Calculated properties

With MACE-MPA-0 (machine-learned potential), we obtain for LaCeIr2Ga6 [Amm2] (+1% biaxial strain in the (001) plane) an energy relative to the unstrained cell of 0.800 meV/atom and a mean in-plane stress, positive in tension of 0.621 GPa.